Computed values

compound & space group & theory & lowest optical phonon at the zone centre (negative if imaginary) [cm⁻¹] \\
\hline
ordered GaP$_{0.5}$As$_{0.5}$ & P$\bar{4}$m2, tetragonal & PBE & 71.40 \\
HgZn$_{3}$S$_{3}$Se & P3m1, trigonal & MACE-MPA-0 (machine-learned potential) & 33.24 \\